optB86b-vdW on r2SCAN geometries predicts that an iron-for-titanium substitution (Fe_Ti) in NTi2 (P4_2/mnm) has a Fe site moment, m(Fe) of 1.62 μB.
PBEsol on r2SCAN geometries predicts that vacancy-mediated migration of iron in W (Pm-3n) (on W's site, paired with a vacancy of W) has a m_Fe, lowest-energy state of 1.34 μB.
r²SCAN predicts that one excess Fe atom in B2Hf (P6/mmm) (having taken the site of one B, which it pushed off) has a Fe site moment, m(Fe) of 0.89 μB, a relaxation volume ΔV_rel of 22.3 Å³ and a closest Fe-B contact of 1.91 Å.
r²SCAN gives an iron-for-vanadium substitution (Fe_V) in AlCV2 (P6_3/mmc) a Fe site moment, m(Fe) of 2.43 μB, a relaxation volume ΔV_rel of -0.8 Å³ and a closest Fe-C contact of 2.02 Å.